Simulation summary

## PtGe2 in Pnnm
r2SCAN, quasi-harmonic to first order results
direction-averaged linear expansion coefficient αL(300 K) computed with the r2SCAN functional: 14.7 10⁻⁶/K
average Grüneisen parameter at 300 K (r2SCAN): 2.11
(∂P/∂T)_V at 300 K (r2SCAN): 4.71 MPa/K
coefficient of thermal expansion αa in the a direction at 300 K calculated with r2SCAN: -3.2 10⁻⁶/K
αb (300 K, r2SCAN): -1.3 10⁻⁶/K
coefficient of linear thermal expansion parallel to c at 300 K from DFT with the r2SCAN functional: 48.6 10⁻⁶/K

## Ba2MoN3(0 1 0) surface in No. 64
r2SCAN meta-GGA results
remark: on (010), C next to Ba, H to Ba and N
dissociation barrier of adsorbed CH4 (r2SCAN): 0.88 eV
r2SCAN CH4(g) dissociative chemisorption barrier: 0.719 eV
CH4 dissociation TS energy (r2SCAN): 0.72 eV

## CsCdAuS2 in No. 67
r2SCAN meta-GGA results
lowest formation energy of an AB + BA antisite defect pair: 1.09 eV

## CrGe3S8F48 in No. 12
r2SCAN+rVV10 results
D_calc: 2.87 g/cm³
decomposition energy (negative if stable): 24 meV atom⁻¹
cohesion energy: 3.49 eV/atom